Ir(110) surface (space group Fm$\bar{3}$m), step-cut slab, t = 16.3 Å, 2D cell 2.72 × 7.69 Å, Ir atom nearest the vacuum | DFT (r2SCAN) (remark: r2SCAN probably overstates the clean faces' magnetism) | q$_{Bader}$: -0.10 e | nearest-neighbour Ir-Ir distance: 2.595 Å
Pd-substituted Rh(111) (one host atom replaced in the top layer) | RPBE on rescaled rev-vdW-DF2 geometries (remark: the same calculation in rev-vdW-DF2 missed its lab check on pure metals) | substitution energy of Pd for Rh relative to bulk Pd and bulk Rh: -0.17 eV | E$_{seg}$ (vs. equivalent site 4.3 Å deep, negative when this site is preferred): -0.48 eV
AlH$_{2}$I* → AlH$_{2}$* + I* step on a θ-CuAl$_{2}$(101) slab with mixed Al/Cu termination | rev-vdW-DF2 (remark: the saddle has no imaginary mode on a rigid slab) | Al-I bond length in the transition state (breaking bond): 3.58 Å | q$_{Bader}$(ads) at the TS: -0.26 e | ΔE$_{ZPE}$‡ for the forward reaction: -0.03 eV
HfN (space group Fm-3m), Rh migration by the vacancy mechanism, on Hf's site, paired with a vacancy of Hf | optB86b-vdW on r²SCAN geometries (remark: the same calculation in r2SCAN missed its lab check) | Q at fixed vacancy concentration: 2.83 eV
non-crystalline TiSi$_{2}$O$_{6}$, one Ar atom | rev-vdW-DF2 on r²SCAN+rVV10 geometries (remark: not checked against measurements; a learned potential made the glass; in some cells counted from a lower form of the glass) | incorporation energy at the lowest-energy site (relative to the isolated gas species, negative if bound, median of 5 supercells): -0.22 eV
cleavage of the Ge–O bond by aqueous HF$_{2}$⁻ in the Ge(OH)$_{3}$-OGe(OH)$_{3}$ cluster model of GeO$_{2}$, 1 extra explicit H2O, etchant concentration 1 mol/L, stepwise via adduct | ωB97M-V/SMD//B3LYP-D4 (remark: this method missed its lab check; the change with temperature is unreliable; with so few waters the barrier may be far off) | Δ‡G at 80 °C (greatest increase from the reactants or any preceding local minimum): 29.3 kJ/mol | lg(k/s⁻¹) per bond from Eyring theory at 80 °C and c(etchant) = 1 mol/L: 8.5
Ru(0001) with 0.25 ML of O in hcp hollows, (2×2), band of the rock of CH3 bonded to C (mixed with the C-C stretch of CH bonded to two C and Pt; the lower in wavenumber of 2 such; one mode per cell) at the reacting site after the step Pt(MeCp)Me3 → Pt(MeCp)Me2* + Me*, 1.0 nm² per periodic cell | r²SCAN+rVV10 (remark: such values missed their lab check in r2SCAN+rVV10; the product may have lower forms) | harmonic vibrational frequency: 981 cm⁻¹ | vibrational wavenumber in the harmonic approximation with hydrogen exchanged for deuterium: 773 cm⁻¹
MgZnO$_{2}$ (magnesium zinc oxide) (space group Pmc2$_{1}$), Si$_{Zn}$ center, chemically ordered alloy | DD-RSH-CAM (remark: this charge state isn't settled) | nearest-neighbour Si–O distance, charge state +2: 1.65 Å | Si dopant offset from the lattice site at q = +2: 0.02 Å
initially clean Al(111) with 14.5 Cl atoms added per nm², recoil ejection of Al2Cl6 from the surface, Al$_{2}$Cl$_{6}$ launched as a whole along the outward normal, its Al having 1 bond to surface Cl and lying 1.21 Å below the outermost atom, 0.83 nm² surface cell, T = 0 K | DFT (r2SCAN) | bond length d_Al–Cl to the substrate before the impulse: 2.21 Å | mean aluminum-chlorine bond length within the group before the kick: 2.15 Å | initial net Bader charge of the group: -0.07 e | net Bader charge of the kicked aluminum atom prior to recoil: 2.37 e | mean Bader charge on the bonded Cl neighbors before the kick: -0.87 e
hafnon (HfSiO$_{4}$), Cu$_{Hf}$ center, net magnetization 2 μB (q = -1), 1 μB (q = -2) | DFT (r2SCAN) (remark: such values missed their lab check) | E$_{rel}$ (q = -1, from the q = -2 geometry): 0.94 eV | Huang-Rhys parameter for charge state -1, from the relaxed geometry of charge state -2: 22 | effective phonon energy at charge -1, -1/-2 configuration coordinate: 34 meV | E$_{rel}$ (q = -2, from the q = -1 geometry): 1.00 eV | Huang-Rhys parameter for charge state -2, from the relaxed geometry of charge state -1: 32 | effective phonon energy at charge -2, -1/-2 configuration coordinate: 24 meV
wurtzite AlN co-doped with Zn (16.7% of cation sites) and Hf (16.7% of cation sites), (0001)-oriented film at 0% epitaxial strain, biaxial, one Al$_{32}$Zn$_{8}$Hf$_{8}$N$_{48}$ special quasirandom structure, uniform switching through the hexagonal layered (h-BN-type) phase | HSE06 on r²SCAN+rVV10 geometries (remark: not checked against measurements) | energy barrier for polarization reversal: 322.0 meV per formula unit
CdF$_{2}$ (111) surface, reaction Cd* + F* + CH3OH(g) → Cd(OCH3)* + HF(g) at a top Cd atom (originally bonded to 7 F), 1.50 nm² slab cell | rev-vdW-DF2//r²SCAN+rVV10 (remark: not checked against measurements; a state may be metastable) | reaction energy of the ligand's uptake: 0.20 eV